We ran r2SCAN on the Mg 2p core level of orthorhombic MgV2O5 (Cmcm, no. 63) (reference: magnesium, in space group 194) and found that its E_B referred to the valence-band maximum (VBM) is 50.06 eV, its shift in binding energy is 0.56 eV, its initial-state contribution to the core-level shift is -1.62 eV and its final-state contribution to the core-level shift is 2.18 eV.

When Mg2CoH5 (P4/nmm) is calculated with r2SCAN, the root-mean-square displacement of Mg along one axis at 0 K is 0.058 angstrom, the root-mean-square displacement of Co along one axis at 0 K is 0.040 angstrom and the root-mean-square displacement of H along one axis at 0 K is 0.143 angstrom.

When orthorhombic Ho2HfS5 (Pnma, no. 62) is calculated with r2SCAN, the holmium phonon band centre is 103 cm^-1, the hafnium phonon band centre is 122 cm^-1 and the sulfur phonon band centre is 254 cm^-1.

When p-type carriers in monoclinic ZnSnO2 (C2/m, no. 12) is calculated with r2SCAN with spin–orbit coupling, the (PF/τ)_max (300 K) is 14 ×10¹⁰ W/(m K² s), the (PF/τ)_max (600 K) is 22 ×10¹⁰ W/(m K² s) and the (PF/τ)_max (900 K) is 32 ×10¹⁰ W/(m K² s).

When LiGaSi2O6 clinopyroxene (C2/c, no. 15) is calculated with r2SCAN (remark: has imaginary modes), the frequency of the most unstable phonon mode is -50 cm^-1, the phonon cutoff frequency is 1195 cm^-1 and the highest zone-centre LO frequency is 1195 cm^-1.

When holes in SrAgBi (P63/mmc) is calculated with r2SCAN with spin–orbit coupling (remark: The undoped crystal's own electrons and holes change the coefficient by 10 μV/K or more up to 10¹⁹ per cm³ at 300 K, up to 10²⁰ at 600 K and up to 10²⁰ at 900 K, and the second set's often at heavier doping and lower temperature too. Those values, of which some even have their sign reversed, hang on the overlap, and on giving electrons and holes the same relaxation time. r2SCAN can close a real gap), the (PF/τ)_max (300 K) is 1.8 ×10¹⁰ W/(m K² s), the (PF/τ)_max (600 K) is 4.1 ×10¹⁰ W/(m K² s) and the (PF/τ)_max (900 K) is 8.9 ×10¹⁰ W/(m K² s).

When orthorhombic Ga2GeO5 (Pnnm, no. 58) is calculated with r2SCAN, the phonon cutoff frequency is 948 cm^-1, the phonon band centre is 406 cm^-1, the Debye temperature from the mean phonon frequency is 778 K, the largest frequency gap in the phonon band structure is 69 cm^-1, the vibrational zero-point energy is 75.5 meV per atom and the c_v at 298 K is 0.491 J g⁻¹ K⁻¹.

We ran r2SCAN on triclinic Ca5V3O12F (calcium fluorovanadate) (P-1, no. 2) (T = 300 K) and found that its frequency at 50% cumulative lattice thermal conductivity for 100 nm grains is 82 cm^-1 and its frequency at 90% cumulative lattice thermal conductivity for 100 nm grains is 315 cm^-1.

When p-type carriers in rhombohedral Sr3In(BO3)3 (R-3, no. 148) is calculated with HSE06 with spin–orbit coupling (remark: The holes are so heavy that they may hop rather than move in bands, which the calculation assumes), the Seebeck coefficient α for a doping density of 1e+18/cm³ at 300 K is 820 μV K⁻¹, the Seebeck coefficient α for a doping density of 1e+19/cm³ at 300 K is 621 μV K⁻¹, the Seebeck coefficient α for a doping density of 1e+20/cm³ at 300 K is 423 μV K⁻¹ and the Seebeck coefficient α for a doping density of 1e+21/cm³ at 300 K is 220 μV K⁻¹.

When p-type carriers in orthorhombic Ba2MgP2 (Cmc21, no. 36) is calculated with HSE06 with spin–orbit coupling, the (PF/τ)_max (300 K) is 7.2 ×10¹⁰ W/(m K² s), the (PF/τ)_max (600 K) is 19 ×10¹⁰ W/(m K² s) and the (PF/τ)_max (900 K) is 28 ×10¹⁰ W/(m K² s).

We ran r2SCAN on trigonal KNaTeO3·3H2O (P31c, no. 159) and found that its phonon cutoff frequency is 3429 cm^-1, its highest zone-centre LO frequency is 3428 cm^-1, its phonon band centre is 857 cm^-1, its Debye temperature from the mean phonon frequency is 1644 K, its largest frequency gap in the phonon band structure is 1512 cm^-1 and its vibrational zero-point energy is 159.4 meV per atom.

We ran r2SCAN on monoclinic BaBi2Ga2O7 (C2, no. 5) (remark: signs depend on the cell's orientation) and found that its piezoelectric constant e14 is 0.16 C/m2, its piezoelectric constant e16 is 0.25 C/m2, its piezoelectric constant e21 is 0.29 C/m2, its piezoelectric constant e22 is -0.05 C/m2, its piezoelectric constant e23 is 0.55 C/m2 and its piezoelectric constant e25 is 0.08 C/m2.